Computed values

beta-Ca3N2, (10-10) surface, film 5.3 angstroms in thickness / HSE06 / surface energy σ 1.25 J m⁻²
Ga4N3P in R3m, (11-20) surface, 6.7 Å film / BEEF-vdW / calculated lowest direct bandgap 0.981 eV
Hf3Zr2C3N2 in #8 / SCAN+rVV10 (remark: doubtful: the k-mesh, or the interpolation on it, may be too coarse) / mean density of states in a window of roughly ±0.4 eV centred on EF 0.209 states/eV per atom
La2TaIr3Si4 in P-4m2, Nb substituting for Ta, 1 in 4 / PBEsol / mean density of states in a window of roughly ±0.4 eV centred on EF 0.589 states/eV per atom